Calculated properties

HSE06 on r2SCAN geometries predicts that an O atom (neighbours Ga at 1.82 Å (which has 3 O), Zn at 1.86 Å (3 O), In at 2.26 Å (5 O); 2.61 Å from the defect) at an O vacancy (charge +1; the missing O was bonded to 2 Ga and 2 Zn; nearest metals Ga at 1.7 Å, Ga at 1.9 Å, Zn at 2.5 Å, Zn at 3.3 Å and Zn at 3.7 Å) in low-density amorphous InGaZnO4 (5.24 g/cm³) (remark: not checked against measurements; a learned potential made the glass; this form is never the stable one in HSE06) has a ¹⁷O a_iso of -33.5 MHz, a principal ¹⁷O HFCC (smallest in magnitude) of -22.2 MHz, a ¹⁷O hyperfine principal value (intermediate in magnitude) of -22.6 MHz and an oxygen-17 principal hyperfine parameter A of largest magnitude of -55.9 MHz.